Simulation summary

PET-OMAD-S (machine-learned potential) gives the (100) surface of D022 NbPd3 in I4/mmm (5.8 Å film) a specific surface energy of 2.2 J/m^2.

DFT (LDA) predicts that the orthorhombic PtNiSi2(100) surface in #31 (5.3 Å film) (remark: doubtful: it includes the strain energy of another functional's geometry) has a specific surface energy of 2.1 J/m^2.

DFT (r2SCAN) gives the (10-10) surface of delta′-NbN in P63/mmc (5.1 Å film) a specific surface energy of 2.3 J/m^2.

DFT-PBEsol gives the cubic BN(110) surface in #216 (5.1 Å film) (remark: doubtful: it includes the strain energy of another functional's geometry) a specific surface energy of 3.0 J/m^2.